First-principles data

α-cristobalite SiO2(101) with 4.9 single silanols per nm², band of the bend of OH bonded to Si (mixed with the Si-O stretch of OH bonded to Si; motion of the slab's own bonds; 5 modes per cell) at the reacting site after the step O-SiMe3* + Si2Cl6 → O-Si(SiCl3)Cl2* + SiMe3Cl (earlier: SiMe3(NMe2) binds at O-H and loses NMe2 as HNMe2; SiCl3 = trichlorosilyl), 1.6 nm² cell / rev-vdW-DF2 (remark: such values missed their lab check in r2SCAN+rVV10; the product may have lower forms) / intensity-weighted average harmonic wavenumber: 862 1/cm